DFT results

La3Pt9AlB2 [P-3m1], strontium dopant on a lanthanum site (6-fold site), 1 out of 6 / DFT-HSE06 / substitution energy 0.95 eV
V6SnGe [Pm-3], gallium dopant on a tin site, 1 out of 4 / DFT-HSE06 / substitution energy -0.46 eV
TiRh2Sn [I4/mmm], W substituting for Ti, 1 in 8 / DFT-PBEsol / substitution energy 2.63 eV
BaMg2Si2 [I4/mmm], yttrium dopant on a barium site, 1 out of 5 / OFR2 (remark: doubtful: it includes the strain energy of another functional's geometry) / substitution energy 0.65 eV